Simulation summary

Crystal  Symmetry  Case  Theory  Remark  Result
KNaSmNbO5  P4/nmm  neutral K vacancy, 36-atom cell  DFT (r2SCAN)  -  total magnetic moment per cell 19 μ_B; largest local spin magnetic moment μ_spin 4.776 μ_B
Fe2PtPdSi2  P4mm, No. 99  Cr_Fe, substituted fraction x = 1/8  hybrid DFT (HSE06)  doubtful: the cell isn't fully relaxed  electronic density of states near the Fermi level (within about 0.4 eV) 0.321 states/eV per atom; spin polarisation in the vicinity of the Fermi level -17.62 %; total magnetic moment per cell 21.34 μ_B; largest local spin magnetic moment μ_spin 3.181 μ_B
Au5Ag  P4/mmm, No. 123  N_i^{×}, 24-atom supercell  DFT (PBEsol)  -  electronic density of states near the Fermi level (within about 0.4 eV) 0.334 states/eV per atom
HfZrCuSi4 (001) surface  Cmcm, No. 63  9.1 Å slab  hybrid DFT (HSE06)  doubtful: it includes the strain energy of another functional's geometry  E_surf 2.0 J/m2
Cd2Zn2S3Se  Fmm2, No. 42  Cu_Zn, Cu doping level: 10%  DFT-LDA  doubtful: the moment doesn't fit the electron count, so bands are partly filled on this k-mesh  total magnetic moment per cell 0.726 μ_B; largest local spin magnetic moment μ_spin 0.225 μ_B
FeNi5B6  Amm2, No. 38  Fe_Ni^{×} (site 2 of 3), vs. pure elements, 36 atoms/cell  DFT (r2SCAN)  -  formation enthalpy -0.1 eV
Ga2BN3  Imm2, No. 44  -  PET-OMat-S (machine-learned potential)  -  formation energy from the elements -0.6 eV per atom
C54-titanium disilicide  -  Mg_Ti, Mg doping level: 6.25%  hybrid DFT (HSE06)  -  electronic density of states near the Fermi level (within about 0.4 eV) 0.256 states/eV per atom
MgZn3Se3Te (11-20) surface  R3m, No. 160  4.1 Å slab  DFT (PBEsol)  -  electron affinity χ 3.3 eV
PdAuAl4  -  (101) film, about 14 Å thick ({111} on the underlying cubic axes), with Ga for the outermost Al  optPBE-vdW  -  work function φ 4.6 eV
BeAg2GeSe4  I-4, No. 82  P_Se, substituted fraction x = 1/16  DFT (PBEsol)  -  computed widest gap in the density of states around EF 0.611 eV; computed energy gap between occupied and unoccupied states 0.000 eV
BaZn3Al4  P4/mmm, No. 123  Pb_Al, substituted fraction x = 1/16  DFT (PBEsol)  -  substitution energy 0.4 eV
Ga6Al2P3As5  Pm, No. 6  v_As^{×} (site 2 of 5), vs. pure elements, 32 atoms/cell  DFT (r2SCAN)  -  formation enthalpy 4.0 eV
Y5Ru4Ni (110) surface  P4/mmm, No. 123  9.5 Å slab  r2SCAN+rVV10  -  work function φ 3.7 eV
La6As2SeS3  C2/m, No. 12  -  DFT (r2SCAN)  -  electronic density of states near the Fermi level (within about 0.4 eV) 0.454 states/eV per atom
1T-platinum diselenide  P-3m1, No. 164  -  vdW-DF-cx  -  electronic density of states near the Fermi level (within about 0.4 eV) 0.239 states/eV per atom